Simulation summary

| Formula | Symmetry | System | Method | Remark | m_e* [mₑ] |
|---|---|---|---|---|---|
| orthorhombic ordered Mg0.5Zn0.5O | Pmn2_1 | uniaxial [010] strain of +2% | PBE+D3(BJ) | - | 0.28 |
| rhombohedral ordered In0.6Al0.4P | R3m | (0001)-plane biaxial strain: +2.4%, cell clamped out of plane | DFT-LDA | - | 0.08 |
| orthorhombic Na2SnBr3I3 | Fmm2 | - | DFT (r2SCAN) | - | 0.47 |
| monoclinic barium hexafluorostannate | P2/m | - | DFT (r2SCAN) | - | 0.68 |
| orthorhombic ordered In0.5Al0.5P0.5As0.5 | Pmm2 | uniaxial [100] strain of -2% | PBEsol+D3(BJ) | doubtful | 0.29 |
| monoclinic ordered Ga0.25Al0.75N | Cm | - | DFT (PBEsol) | - | 0.27 |
| Sn3N4 | I-43d | - | DFT (PBEsol) | - | 0.09 |
| rhombohedral NaYbS2 | R-3m | same cell size and shape as NaYbSe2 | mBJ+SOC | - | 0.72 |
| Mg2ZrTiO6 | P4/mmm | - | DFT (PBEsol) | - | 0.27 |
| GaAl2N3 | P3m1 | +0.5% biaxial strain in the (0001) plane | DFT (PBE) | - | 0.27 |
| ordered MoSe1.75S0.25 | - | two-dimensional crystal, strained +2% along both in-plane axes | GFN1-xTB (tight binding) | - | 0.57 |
| trigonal ZrSiC2 | P3m1 | - | DFT (PBE) | doubtful | 0.74 |
| trigonal calcium nitride fluoride | P-3m1 | - | DFT (PBEsol) | - | 0.36 |
| AlCl3 | C2/m | - | r2SCAN+D3(BJ)-ATM | - | 1.01 |
| rhombohedral TiCo3O6 | R3 | - | DFT (PBE) | doubtful: the gap is so narrow that the bands may be inverted | 3.11 |
| tetragonal ordered Hf0.5Zr0.5CO4 | I-4m2 | at a pressure of 1.5 GPa | DFT (PBEsol) | - | 1.66 |